1. ZrPtSSe3 (space group Cm), sheet, 1 layer: rVV10 formation energy -0.72 eV/atom
2. CuCoNiS4 (space group #74), neutral copper vacancy defect, supercell size: 28 atoms, reference: pure elements: PBEsol formation energy 1.16 eV
3. ZrMoGe(100) surface (space group #62), 10.5 Å slab: r2SCAN density of states within about 0.2 eV of the Fermi level 0.624 states/eV per atom
4. Co3Pd2CuSe8 (space group R3m), Pt substituting for Pd (4-fold site), 1 in 4: PBEsol substitution energy 0.30 eV
5. Ga3Al4As7 (space group #146), neutral arsenic-on-aluminum antisite (site 2 of 2), 28 atoms per supercell: MS0 computed gap between filled and empty levels 0.607 eV
6. SrGa4O7 (space group #15), zinc replacing gallium (site 1 of 2), substitution level 1/8: r2SCAN net spin moment of the cell 0.999 μB, largest spin moment on one atom 0.416 μB
7. AlGaTe5 (space group #82): r2SCAN hole mass (harmonic mean over directions) 0.455 m_e, shear modulus (Hill average) 17.85 GPa, Young's modulus (Hill average) 40.53 GPa, energy of mixing from Ga2Te5 and Al2Te5 in the I4/m structure 1.296 meV/atom, Poisson's ratio (Hill average) 0.135, longitudinal speed of sound in a polycrystal 2.829 km/s
8. MnFe2Ni (space group P-6m2), (11-20) surface, 3.7 Å film: r2SCAN density of states within about 0.2 eV of the Fermi level 0.565 states/eV per atom, spin polarisation near the Fermi level -56.01 %, largest spin moment on one atom 4.134 μB
9. Co9AgCu2 (space group #12), gold replacing copper, substitution level 1/8: r2SCAN lattice constant a 5.123 Å, lattice constant b 5.126 Å, lattice constant c 10.98 Å, mean distance from the doped site to its 12 nearest neighbours 2.614 Å, change in volume per atom 0.766 %
10. Mg9AlPd4Cu2 (space group #8), middle dopant–dopant configuration: rMS-RPBEl density of states within about 0.4 eV of the Fermi level 0.334 states/eV per atom
11. Zr2Ti2CrN5 (space group #107), neutral titanium vacancy defect (site 1 of 2), 50 atoms per supercell: r2SCAN (remark: not the ground state) density of states within about 0.4 eV of the Fermi level 0.321 states/eV per atom, spin polarisation near the Fermi level 2.11 %, largest spin moment on one atom 2.616 μB
12. CoPtNi3Al5 (space group #99), neutral cobalt-on-aluminum antisite (site 5 of 5), 40 atoms per supercell: r2SCAN mean outward shift of the defect site's first shell of neighbours -0.009 Å, largest shift of a host atom 0.030 Å